DFT results

With HSE06, we obtain for interstitial H near the interface of SiO2 on the polar faces of Al0.25Ga0.75N (1.5 Å into the amorphous SiO2 from interface 1, the metal face, (0001), of Al0.25Ga0.75N against SiO2, bonded to 1 N at charge +1, bonded to 1 Al at charge -1) (remark: one site in one model; the H stays a proton, with its electrons on the stack's own atoms; this method missed its lab check) an isotropic 27Al hyperfine parameter at the most spin-polarized atom in charge state 0 of 611.1 MHz.

With PBEsol ΔSCF on r2SCAN+rVV10 geometries, we obtain for a surface Mo atom (bonded to 10 Mo, and to 2 C and Co of the adsorbate; 0.2 Å below the adsorbate-free surface's top heavy atom) beside intact adsorbed Co(CO)3(NO) on bare Mo(110) (coverage 0.89 per nm²) (remark: its lab check passed, but had no case like this) a Mo 3d5/2 core-level binding energy (CLBE, Fermi-level reference, aligned to one measured peak) of 227.40 eV and a XPS chemical shift of Mo 3d5/2 from the substrate component of -0.49 eV.